Simulation summary

## tetragonal Bi<sub>2</sub>O<sub>2</sub>Se(101) covered by hexagonal ZnS(10-10) [4H polytype]
r2SCAN+rVV10 with HSE06 band edges results
valence offset (film less substrate): -1.00 eV
conduction offset (film less substrate): 1.49 eV

## hexagonal Sr(10-10) contact on cubic BN(110)
r2SCAN+rVV10 with HSE06 band edges results
remark: this method failed a lab check: a barrier's change between two metals on one substrate
electron barrier: 1.79 eV
hole barrier: 4.00 eV

## Ba4PdN2Br [R-3m]
r2SCAN+rVV10 results
shear modulus: 13 GPa
Young's modulus: 36 GPa

## cubic SrS(100) deposited on rhombohedral GaBO<sub>3</sub>(10-11)
r2SCAN+rVV10 results
work of separation: 0.803 J/m²
shortest distance across: 2.34 Å
interface dipole: -1.60 eV

## Fm-3m NaCl(100) on I41/amd TiO2(112)
r2SCAN+rVV10 results
work of separation: 0.531 J/m²
shortest distance across: 2.29 Å
interface dipole: -0.892 eV

## cubic NbIr<sub>3</sub>(110) contact on orthorhombic MoO<sub>3</sub>(100)
r2SCAN+rVV10 with HSE06 band edges results
remark: this method failed a lab check: a barrier's change between two metals on one substrate
electron barrier: 0.215 eV
hole barrier: 2.99 eV

## tetragonal Sr<sub>2</sub>Nb<sub>5</sub>O<sub>9</sub>(001) deposited on monoclinic Ni<sub>3</sub>Sn<sub>4</sub>(001)
r2SCAN+rVV10 results
work of separation: 1.20 J/m²
shortest distance across: 3.41 Å
contact potential: -2.57 eV

## cubic RuAl(110) contact on cubic KI(100)
r2SCAN+rVV10 with HSE06 band edges results
remark: this method failed a lab check: a barrier's change between two metals on one substrate
electron barrier: 1.51 eV
hole barrier: 3.20 eV

## 1L-Sb<sub>2</sub>Te<sub>3</sub> contacted by Cu(110)
r2SCAN+rVV10 results
remark: the sheet didn't stay whole
unrelaxed work of separation: 1.31 J/m²
spacing: 2.10 Å
work function of the contact: 4.46 eV
change of vacuum level on adding the sheet: -0.175 eV

## orthorhombic Co<sub>2</sub>Si(101) contact on cubic AlSb(111)B, fit 2
r2SCAN+rVV10 with HSE06 band edges results
remark: this method failed a lab check: a barrier's change between two metals on one substrate
electron barrier: 1.05 eV
hole barrier: 0.499 eV

## Y<sub>2</sub>Hf<sub>2</sub>Cu<sub>2</sub>O [I4/mmm]
r2SCAN meta-GGA results
volume: 19 Å³ per atom

## cubic Au(111) deposited on cubic LaTe(100), fit 2
r2SCAN+rVV10 results
work of separation: 1.82 J/m²
shortest distance across: 2.91 Å
contact potential: 2.50 eV

## tetragonal TiAl(101) deposited on orthorhombic BeSiN<sub>2</sub>(010)
r2SCAN+rVV10 results
shortest distance across: 2.08 Å
interface dipole: 0.467 eV

## AgNbO<sub>3</sub>/CaHfO<sub>3</sub> heterojunction (substrate: SrTiO<sub>3</sub>(001))
a dielectric-dependent hybrid with spin–orbit coupling results
hole barrier from the first layer into the second: 1.24 eV
theoretical first layer's gap: 2.18 eV
theoretical second layer's gap: 6.71 eV

## cubic Ba<sub>2</sub>MgWO<sub>6</sub>(110) deposited on cubic CdTe(110)
r2SCAN+rVV10 results
work of separation: 0.403 J/m²
shortest distance across: 2.25 Å
interface dipole: -0.729 eV

## cubic LaS(100) deposited on cubic Co<sub>2</sub>FeAl(100)
r2SCAN+rVV10 results
work of separation: 1.63 J/m²
shortest distance across: 3.01 Å
contact potential: -2.05 eV

## hexagonal ScB<sub>2</sub>(0001) deposited on hexagonal GaN(10-10), fit 2
r2SCAN+rVV10 results
shortest distance across: 2.28 Å
interface dipole: 0.0639 eV

## ZrWSi [Pnma]
r2SCAN meta-GGA results
density: 9.97 g/cm³
energy above competing phases: -26 meV/atom
cohesive energy: 6.79 eV/atom
states at Fermi level: 0.36 per eV per atom

## Cd<sub>0.5</sub>Zn<sub>0.5</sub>Se/Zn<sub>0.1875</sub>Mg<sub>0.8125</sub>S<sub>0.1875</sub>Se<sub>0.8125</sub> heterojunction (substrate: Zn<sub>0.625</sub>Cd<sub>0.375</sub>Se(001))
HSE06 with spin–orbit coupling results
electron barrier from the first layer into the second: 0.813 eV
hole barrier from the first layer into the second: 0.771 eV
theoretical first layer's gap: 1.74 eV
theoretical second layer's gap: 3.33 eV

## cubic Cu(111) contact on rhombohedral ScAlCO(10-11)
r2SCAN+rVV10 with HSE06 band edges results
remark: this method failed a lab check: a barrier's change between two metals on one substrate
electron barrier: 0.840 eV
hole barrier: 0.328 eV

## cubic GaP(110) deposited on orthorhombic NdGaO<sub>3</sub>(001), fit 2
r2SCAN+rVV10 results
work of separation: 1.57 J/m²
shortest distance across: 1.97 Å
interface dipole: 1.24 eV

## 1L-SnO contacted by TiS<sub>2</sub>
r2SCAN+rVV10 with HSE06 band edges results
remark: this method failed a lab check: a barrier's change between two contacts, against spectra
electron barrier: 3.22 eV
hole barrier: 0.768 eV

## I41/a CaWO4(112) on P-1 Ca2V2O7(101)
r2SCAN+rVV10 with HSE06 band edges results
valence offset (film less substrate): -0.449 eV
conduction offset (film less substrate): 0.622 eV

## monoclinic CaAl<sub>4</sub>O<sub>7</sub>(100) covered by hexagonal BeO(0001)A, fit 2
r2SCAN+rVV10 with HSE06 band edges results
valence offset (film less substrate): -1.57 eV
conduction offset (film less substrate): 2.15 eV